Within hybrid DFT (HSE06), Al<sub>4</sub>BiAsSb<sub>2</sub> in No. 160 is found to have a ΔE<sub>f</sub> of -0.27 eV atom⁻¹.
InSbS in No. 11 was studied in DFT (r2SCAN), where its theoretical density equals 5.194 g/cm3, its average nearest-neighbor distance equals 2.646 Å, its unit-cell edge length a equals 4.870 Å, its lattice parameter b equals 4.073 Å, its unit-cell edge length c equals 8.964 Å and its β (conventional cell) equals 105.0 deg.
Within rev-vdW-DF2, Ca<sub>2</sub>PdAl<sub>3</sub> in No. 166 is found to have a density of electronic states g(E) within roughly 0.2 eV on either side of the Fermi level of 0.493 states/eV per atom.
ordered In<sub>0.5</sub>Ga<sub>2.5</sub>BSb<sub>4</sub> in No. 160 ([11-20] axis strained uniaxially by -2%) was studied in hybrid DFT (HSE06), where its volume per atom equals 26.5 Å³ per atom.
SrCaCuAl in No. 8 was studied in SevenNet-0 (machine-learned potential), where its volume per atom equals 31.5 Å³ per atom.
Y4AsP2Te in Cmmm was studied in r²SCAN+SOC, where its volume per atom equals 24.9 Å³ per atom.
Measurements on unstrained Cu2ZnSnSe4 (I-4) find a band gap of 1.05 eV (single crystal, electrolyte electroreflectance). Within hybrid DFT (HSE06), kesterite Cu<sub>2</sub>ZnSnSe<sub>4</sub> in No. 82 ([001] axis strained uniaxially by -1%) is found to have a calculated direct band gap of 0.765 eV.
VW<sub>2</sub>S<sub>4</sub> in No. 12 was studied in WC, where its density of electronic states g(E) within roughly 0.2 eV on either side of the Fermi level equals 0.468 states/eV per atom, its spin polarisation near the Fermi level equals 14.91 % and its largest on-site spin moment equals 2.334 μB.
Within DFT (PBEsol), Sc2HfTe4 in Cmmm (remark: without LO-TO splitting) is found to have a highest optical phonon frequency at Γ of 241 cm-1.
Within hybrid DFT (HSE06), ordered Mg<sub>0.25</sub>Hg<sub>0.125</sub>Zn<sub>0.625</sub>Se in No. 156 ([11-20] axis strained uniaxially by -1.5%) is found to have a softest optical mode frequency at q = 0 (negative if unstable) of 18.24 cm-1.
MgCdSi2P4 in I-4 was studied in HISS, where its single-crystal elastic constant C13 equals 70.60 GPa, its single-crystal elastic constant C33 equals 110.8 GPa, its single-crystal elastic constant C44 equals 61.55 GPa, its VRH Poisson's ratio equals 0.283, its aggregate compressional wave velocity V<sub>P</sub> equals 6.814 km s⁻¹ and its polycrystalline shear wave velocity equals 3.750 km s⁻¹.
ordered CeMnSi<sub>0.25</sub>Ge<sub>0.75</sub> in No. 107 was studied in HISS, where its density of electronic states g(E) within roughly 0.4 eV on either side of the Fermi level equals 0.628 states/eV per atom.
Rb<sub>2</sub>Zn<sub>2</sub>H<sub>4</sub>ClF in No. 139 was studied in DFT (r2SCAN), where its ΔE<sub>f</sub> equals -0.69 eV atom⁻¹.
B<sub>2</sub>NP in No. 31 ([010] axis strained uniaxially by -2.25%) was studied in DFT (PBEsol), where its strain energy E<sub>s</sub> equals 8.022 meV per atom and its uniaxial normal stress (compression negative) equals -13.28 GPa.
Ti<sub>2</sub>AlC in No. 166 (biaxial ε<sub>∥</sub> = -1.5%, (11-20) plane) was studied in HISS, where its volume per atom equals 13.3 Å³ per atom.
LaCuN in P4/nmm was studied in HISS, where its softest optical mode frequency at q = 0 (negative if unstable) equals 25.31 cm-1.
CaIrRuSi2 in I-4m2 was studied in DFT (r2SCAN) (remark: without LO-TO splitting), where its highest optical phonon frequency at Γ equals 399 cm-1.
Within DFT (r2SCAN), VTaP2 in Pmc21 is found to have a density of electronic states g(E) within roughly 0.2 eV on either side of the Fermi level of 0.447 states/eV per atom.
Within MS2, ZrAuAl in No. 216 is found to have a hole effective mass m<sub>h</sub>* harmonically averaged over directions of 0.262 m0.
PbTa2O6 in P4/mmm was studied in hybrid DFT (HSE06), where its theoretical density equals 8.901 g/cm3, its average nearest-neighbor distance equals 2.051 Å, its unit-cell edge length a equals 3.939 Å, its unit-cell edge length c equals 7.995 Å and its avg. NN distance at the Pb site (12 neighbors) equals 2.757 Å.
Within LDA (VWN), Ca<sub>2</sub>PdIn in No. 123 is found to have a density of electronic states g(E) within roughly 0.2 eV on either side of the Fermi level of 0.502 states/eV per atom and a mean magnitude of the group velocity on the Fermi surface of 6.391 10⁵ m/s.
Within r²SCANh, ordered Cd<sub>0.5</sub>Mg<sub>0.5</sub>S<sub>0.25</sub>Te<sub>0.75</sub> in No. 25 is found to have a calculated bandgap energy of 2.26 eV.
Within Stillinger-Weber (force field), CdHgZnTe<sub>3</sub> in No. 25 is found to have a Voigt–Reuss–Hill shear modulus of 17.84 GPa, an isotropic Young's modulus in the Voigt–Reuss–Hill (VRH) scheme of 47.32 GPa, a VRH Poisson's ratio of 0.327, an aggregate compressional wave velocity V<sub>P</sub> of 3.239 km s⁻¹, a polycrystalline shear wave velocity of 1.643 km s⁻¹ and a θ<sub>D</sub>^el of 172.9 K.
WAu2Ag in P4/mmm was studied in vdW-DF3-opt1, where its density of electronic states g(E) within roughly 0.2 eV on either side of the Fermi level equals 0.570 states/eV per atom and its mean magnitude of the group velocity on the Fermi surface equals 5.277 10⁵ m/s.
Cu2HgSnTe4 in I-42m, #121 was studied in DFT (LDA), where its softest optical mode frequency at q = 0 (negative if unstable) equals 39.25 cm-1.
delta′-NbN in No. 194 ([1-100] axis strained uniaxially by -1.5%) was studied in DFT (PBEsol), where its density of electronic states g(E) within roughly 0.2 eV on either side of the Fermi level equals 0.199 states/eV per atom, its mean magnitude of the group velocity on the Fermi surface equals 4.681 10⁵ m/s, its strain energy E<sub>s</sub> equals 3.880 meV per atom and its uniaxial normal stress (compression negative) equals -8.013 GPa.
Within r²SCAN+D4, SrCaNCl in P-6m2 is found to have an electron effective mass of 0.71 m0.
NaBiS<sub>2</sub> in No. 141 was studied in N12 (remark: doubtful), where its ε<sub>s</sub> equals 38.3.
ZnGe2 in Fm-3m was studied in r²SCAN+rVV10, where its volume per atom equals 18.9 Å³ per atom.
Within DFT (r2SCAN), ordered Sc<sub>0.5</sub>Al<sub>0.5</sub>N in No. 123 (biaxial ε<sub>∥</sub> = +3.6%, (001) plane) is found to have a strain energy E<sub>s</sub> of 31.95 meV per atom and a mean biaxial stress (tension positive) of 13.25 GPa.
Within WC, B2 CoSi (biaxial ε<sub>∥</sub> = -1.5%, (001) plane) is found to have a net spin moment of 0.24 μB per atom.
Within vdW-DF2, PdCuAl<sub>2</sub> in No. 225 is found to have a softest optical mode frequency at q = 0 (negative if unstable) of 102.8 cm-1.